Simulation summary

(10-10)-oriented hexagonal Cu3Mg2P surface (space group P6_3/mmc), 12.9-Å-thick slab
functional: PET-OMat-S (machine-learned potential)
surface energy: 1.10 J/m2

(110)-oriented cubic SnFeNbLi surface (space group F-43m), 8.6-Å-thick slab
functional: DFT-PBEsol
surface energy: 1.92 J/m2

(010)-oriented orthorhombic SnAg2Se3 surface (space group Fdd2), 19.2-Å-thick slab
functional: MS0
remark: doubtful: it includes the strain energy of another functional's geometry
surface energy: 0.27 J/m2

Cs2AuBr7 (space group I4/mmm), (100) surface, 11.9 Å film
functional: PET-OMAD-S+D3(BJ) (machine-learned potential)
surface energy: 0.22 J/m2

(100)-oriented tetragonal TiNaK2OF5 surface (space group I4mm), 8.8-Å-thick slab
functional: DFT-PBEsol
surface energy: 0.39 J/m2

(100)-oriented tetragonal CoTiGe2 surface (space group P4/nmm), 9.2-Å-thick slab
functional: PET-OMat-S (machine-learned potential)
surface energy: 1.62 J/m2

(100)-oriented tetragonal CrNa2KO4 surface (space group I-42m), 5.7-Å-thick slab
functional: DFT-r2SCAN
surface energy: 0.48 J/m2

In2Cu2Sn (space group C2/c), (001) surface, 5.7 Å film
functional: HSEsol
remark: doubtful: it includes the strain energy of another functional's geometry
surface energy: 0.69 J/m2

MgSc2Se (space group R-3m), (11-20) surface, 9.0 Å film
functional: DFT-PBEsol
surface energy: 1.04 J/m2

(110)-oriented orthorhombic AlNiLaMg surface (space group Cmc2_1), 7.9-Å-thick slab
functional: SevenNet-l3i5 (machine-learned potential)
surface energy: 0.86 J/m2

Ti4ZnGeC2 (space group P-6m2), (11-20) surface, 7.6 Å film
functional: DFT-PBEsol
surface energy: 2.42 J/m2

(11-20)-oriented trigonal Au2CaBaAs2 surface (space group P-3m1), 6.7-Å-thick slab
functional: DFT-PBEsol
surface energy: 0.86 J/m2

(001)-oriented foordite Nb2SnO6 surface, 8.3-Å-thick slab
functional: DFT-PBEsol
surface energy: 0.73 J/m2

(10-10)-oriented hexagonal Zn3Ni2IrLa3 surface (space group P-62m), 6.2-Å-thick slab
functional: DFT-PBEsol
surface energy: 1.22 J/m2

(100)-oriented monoclinic Sn2Pb3Se2Te3 surface (space group C2/m), 19.1-Å-thick slab
functional: SCAN+rVV10
remark: doubtful: it includes the strain energy of another functional's geometry
surface energy: 0.46 J/m2

(101)-oriented tetragonal Al3Ag4 surface (space group I4/mmm), 8.5-Å-thick slab
functional: PET-OMat-S (machine-learned potential)
surface energy: 0.90 J/m2

(001)-oriented triclinic CaCO3 surface (space group P-1), 6.2-Å-thick slab
functional: HISS
remark: doubtful: it includes the strain energy of another functional's geometry
surface energy: 0.38 J/m2
measured: CaCO3 (R-3c): surface energy 0.23 J/m² (single crystal, 298 K)

(10-10)-oriented hexagonal AlPdTi surface (space group P6_3/mmc), 3.8-Å-thick slab
functional: r²SCAN+SOC
remark: doubtful: it includes the strain energy of another functional's geometry
surface energy: 2.00 J/m2

BaCuAs (space group I41md), (100) surface, 6.6 Å film
functional: PET-OMat-S+D3(BJ) (machine-learned potential)
surface energy: 1.06 J/m2

Zn3S2Se (space group Cmc21), (110) surface, 3.8 Å film
functional: DFT-PBEsol
surface energy: 0.37 J/m2

YWN2 (space group Pnma), (001) surface, 15.6 Å film
functional: HISS
remark: doubtful: it includes the strain energy of another functional's geometry
surface energy: 2.62 J/m2

(100)-oriented tetragonal Ga3NbTi4 surface (space group I4/mmm), 8.7-Å-thick slab
functional: DFT-r2SCAN
surface energy: 1.95 J/m2

(0001)-oriented trigonal MoTa2Ti6 surface (space group P-3), 5.6-Å-thick slab
functional: DFT-PBEsol
surface energy: 2.32 J/m2

(010)-oriented orthorhombic SnTi3 surface (space group Cmcm), 10.4-Å-thick slab
functional: rev-vdW-DF2
remark: doubtful: it includes the strain energy of another functional's geometry
surface energy: 1.67 J/m2